Calculated properties

1. wurtzite AlN in P63mc, on the lattice of GaN: PBE0 computed direct band gap 5.341 eV; vs measured: unstrained AlN (wurtzite, P63mc): band gap = 5.9 eV (300 K)
2. CoNi₃Si₈ in #65: GFN1-xTB (tight binding) cell volume per atom 14.5 Å3/atom